First-principles data

| Formula | System | Method | Remark | Potential energy relative to the slab at rest and the projectile at infinity [eV] |
|---|---|---|---|---|
| Br-terminated Si(100)-(2×1) (one Br per dimer atom) | one impact of a neutral 50 eV Ar atom, incident at 75° from the normal, on a line that passes 1.68 Å from Br 2.1 Å above the top and 0.29 Å from Br 2.1 Å above the top, slab at 0 K, at the moment of the greatest force on the projectile | r2SCAN+rVV10 on r2SCAN geometries | not checked against measurements; one trajectory, not a mean | 4.56 |